Calculations on Cs$_2$SeI$_4$ [I4/mmm] (under biaxial strain of +1.5% in the (001) plane) with r²SCAN yield a lowest optical phonon frequency at Γ (imaginary shown as negative) of 16.52 cm^-1, a direction-averaged optical dielectric constant of 3.472 and a mean long-wavelength refractive index of 1.863. Calculations on V$_3$WSi$_2$ [Fmm2] with HSE yield a Debye temperature derived from elastic moduli of 537.9 K. With r²SCAN, we obtain for EuAgSF [P4/nmm] a lowest optical phonon frequency at Γ (imaginary shown as negative) of 36.40 cm^-1. Calculations on SrCa$_2$TeSe$_2$ [Cm] with PET-OMat-S (machine-learned potential) yield a polycrystalline shear modulus in the Voigt-Reuss-Hill approximation of 26.47 GPa, a VRH Young's modulus of 65.30 GPa, a highest Gamma-point phonon wavenumber of the calculated cell of 235.3 cm^-1, a ΔH$_{mix}$ relative to SrCa$_2$Te$_3$ (P$\bar{3}$m1) and SrCa$_2$Se$_3$ (P$\bar{3}$m1) of 21.51 meV per atom, a polycrystalline Poisson's ratio ν (Hill average) of 0.234 and a longitudinal wave velocity of the polycrystalline aggregate of 4.281 km s⁻¹. With PET-OMat-S (machine-learned potential), we obtain for NaAsTe$_2$ [R$\bar{3}$m] a lowest optical phonon frequency at Γ (imaginary shown as negative) of 73.98 cm^-1. With LDA (VWN), we obtain for TiW$_4$ [P$\bar{1}$] a density of electronic states g(E) within roughly 0.4 eV on either side of the Fermi level of 0.640 states/eV per atom. With r²SCAN, we obtain for ZrCuAl [Imma] an a-axis length of 5.159 Å, a b lattice parameter of 5.244 Å, a c of 7.204 Å, a mass density of 6.194 g/cm3, an average nearest-neighbor distance of 2.714 Å and an average distance from Cu to its 6 nearest neighbors of 2.576 Å. Calculations on In$_4$Bi$_3$P [P$\bar{4}$3m] with HSE yield a calculated band gap E$_g$ of 0.00 eV. Calculations on CsAsO$_3$ [Pmmn] with HLE16 (remark: doubtful) yield an orientationally averaged effective hole mass (harmonic average) of 6.176 m_0. With SCAN+rVV10, we obtain for SrPdO$_3$ [P6$_3$22] a formation enthalpy of -1.76 eV atom⁻¹. Calculations on La$_2$ScInO [P4/mmm] with r2SCAN+rVV10 yield a mean atomic volume of 23.5 Å³ per atom. Calculations on LiScSn$_2$O$_6$ [R3] with LDA (remark: doubtful: it includes the strain energy of another functional's geometry) yield a formation enthalpy of -2.50 eV atom⁻¹. With r2SCAN+SOC, we obtain for LaAgAu2 [I4/mmm] a mean atomic volume of 22.5 Å³ per atom. Calculations on CdHg2Zn2S5 [I-4m2] with LAK (remark: doubtful: it includes the strain energy of another functional's geometry) yield a formation enthalpy of -0.63 eV atom⁻¹. With PET-OMat-S (machine-learned potential), we obtain for SrNiMn$_2$ [R3m] (remark: not the ground state) a C$_{44}$ of 14.87 GPa, a polycrystalline Poisson's ratio ν (Hill average) of 0.269, a longitudinal wave velocity of the polycrystalline aggregate of 3.657 km s⁻¹, a transverse acoustic velocity v$_T$ in polycrystalline form of 2.057 km s⁻¹ and a Debye temperature derived from elastic moduli of 244.0 K. Calculations on Sn$_3$S$_5$Te [P31m] with vdW-DF-C09 (remark: doubtful: it relaxed to a cell whose proportions differ from the given one's by over 8%; without LO-TO splitting) yield a highest Γ-point phonon frequency of 309 cm^-1. With mBJ, we obtain for rhombohedral BiFeO$_3$ [R3c] (-1.5% strain along [0001], no Poisson relaxation) a magnetic moment per atom of 0.00 μB/atom. Experimentally, BiFeO3 (perovskite) has a saturation moment per atom of 0.01 μB (in a saturating field, 5 K, weak ferromagnetism of canted antiferromagnet, epitaxial film, SQUID magnetometry). Calculations on WPtNi [P4/nmm] with HSE (remark: doubtful: the run may have ended in a false, metastable or unconverged electronic or spin state; without LO-TO splitting) yield a highest Γ-point phonon frequency of 257 cm^-1. Calculations on Zr4PdAg [I422] with EAM (force field) (remark: without LO-TO splitting) yield a highest Γ-point phonon frequency of 241 cm^-1. With GGA-PBEsol, we obtain for Cs$_2$InP [Amm2] (remark: without LO-TO splitting) a highest Γ-point phonon frequency of 250 cm^-1. Calculations on BaAgAuSiSe$_4$ [C2] with SCAN (remark: doubtful: it includes the strain energy of another functional's geometry) yield a formation enthalpy of -0.87 eV atom⁻¹. Calculations on Ta$_2$PdRu$_5$Si$_4$ [I4/mmm] with r²SCAN yield a mean atomic volume of 13.7 Å³ per atom. With SevenNet-l3i5 (machine-learned potential), we obtain for YGa4BN6 [P3m1] (remark: without LO-TO splitting) a highest Γ-point phonon frequency of 1087 cm^-1. With vdW-DF2, we obtain for Co$_2$AlSi [Fm$\bar{3}$m] (under biaxial strain of +0.8% in the (110) plane) a mean atomic volume of 11.7 Å³ per atom.